Simulation summary

DFT-r2SCAN gives GaSb (space group F-43m) doped with 2.7×10²⁰ cm⁻³ Ge occupying 1.56% of the Ga sublattice (ordered array of charge-neutral dopants, undoped lattice constants from r2SCAN+rVV10) (remark: not checked against measurements) a (EF − E_CBM)_SOC − (EF − E_CBM)_noSOC for the rigid-band pristine host with the same number of electrons of -0.004 eV.
LAK on r²SCAN geometries gives an In atom (bonded to 6 O; 3.82 Å from the defect) at an O vacancy holding two H (charge 0; as two H on metals; the missing O was bonded to 1 In and 2 Ga; nearest metals Ga at 2.1 Å, In at 2.1 Å, Ga at 2.4 Å, Ga at 3.2 Å and In at 3.7 Å) in amorphous In-Ga-Zn-O (In:Ga:Zn = 3:2:1) (remark: such values missed their lab check, which had only other elements; a learned potential made the glass) a ¹¹⁵In quadrupolar coupling constant C_Q of -180 MHz.